Computed values

With r2SCAN, we obtain for O in an interstitial position in cubic cobalt disilicide (CoSi₂) (space group Fm3̄m, No. 225) (secondary low-energy site, 2-fold Si coordination of O, distorted Co sublattice, 1.08 Å off the nearest ideal Co site) an O LVM energy (lowest of 3 modes, fixed host) of 25 meV, a second-lowest of the three local vibrational mode energies of O (host atoms fixed) of 58 meV and an energy of the highest of the three local vibrational modes of O in a frozen host lattice of 81 meV.